DFT results

When an O-site vacancy (V(O)) in SrLaAlZrO6 (R3, No. 146) is calculated with r2SCAN, against HSE06's band edges, the oxygen vacancy donor level below the conduction band minimum is 1.54 eV, the acceptor ionization energy is 5.11 eV and the ionisation energy of the defect's deepest level with respect to the closer band edge is 2.14 eV.
We ran r2SCAN, against HSE06's band edges on an O-site vacancy (V(O)) in ZrSn2O6 (P-31m, No. 162) and found that its oxygen vacancy donor level below the conduction band minimum is 2.36 eV, its ionisation energy of the defect's deepest level with respect to the closer band edge is 2.36 eV and its acceptor ionization energy is 4.57 eV.